Cd1 O2 Sn1 (P4/nmm, No. 129), P = 6 GPa by DFT-r2SCAN => density of states within about 0.2 eV of the Fermi level 0.168 states/eV per atom
Al1 As1 Se1 Sn1 (P4/mmm, No. 123) by DFT-r2SCAN => density of states within about 0.2 eV of the Fermi level 0.232 states/eV per atom, mean Fermi velocity 10.36 10⁵ m/s
bcc iron (Im-3m, No. 229) by DFT-PBEsol => density of states within about 0.2 eV of the Fermi level 0.948 states/eV per atom, mean Fermi velocity 4.143 10⁵ m/s, spin polarisation near the Fermi level 45.17 %, shear modulus (Hill average) 103.1 GPa, Young's modulus (Hill average) 268.8 GPa, elastic constant C11 330.1 GPa [experiment: shear modulus = 80 GPa (α, 298 K), Young's modulus = 211.4 GPa (bcc), C11 = 226 GPa (α, 298 K)]
Bi1 Fe2 Mn1 O6 (R3, No. 146) by PBE+U (remark: not the ground state) => density of states within about 0.2 eV of the Fermi level 0.249 states/eV per atom, spin polarisation near the Fermi level -17.48 %, largest spin moment on one atom 4.075 μB
omega-titanium by DFT-r2SCAN => density of states within about 0.2 eV of the Fermi level 0.744 states/eV per atom, mean Fermi velocity 2.223 10⁵ m/s
Ge1 Sb2 Si1 (R3m, No. 160) by optB88-vdW (remark: doubtful) => density of states within about 0.2 eV of the Fermi level 0.071 states/eV per atom
MoReS2Se2 (P-6m2), +0.8% biaxial strain in the (0001) plane by PBE+D3(BJ) => density of states within about 0.2 eV of the Fermi level 0.427 states/eV per atom, energy relative to the unstrained cell 1.269 meV/atom, mean in-plane stress, positive in tension 1.340 GPa
VReS3Te (P3m1) by PBE+D3(BJ) => density of states within about 0.2 eV of the Fermi level 0.706 states/eV per atom, spin polarisation near the Fermi level -28.24 %, largest spin moment on one atom 0.601 μB
B1 tantalum carbide by DFT-r2SCAN => density of states within about 0.2 eV of the Fermi level 0.305 states/eV per atom, mean Fermi velocity 9.943 10⁵ m/s
PbSi3 (C2/m), on the lattice of SnSi3 by SCAN (remark: doubtful) => density of states within about 0.2 eV of the Fermi level 0.029 states/eV per atom
Co1 Fe1 Si1 (P-3m1, No. 164), (0001)-plane biaxial strain: +2.4% by DFT-PBE (remark: doubtful) => density of states within about 0.2 eV of the Fermi level 0.444 states/eV per atom, spin polarisation near the Fermi level 15.04 %, energy relative to the unstrained cell 16.38 meV/atom
SmSbTe (P4/nmm), +2.25% shear strain between [110] and [001] by DFT-r2SCAN => density of states within about 0.2 eV of the Fermi level 0.982 states/eV per atom, spin polarisation near the Fermi level 56.70 %, largest spin moment on one atom 5.156 μB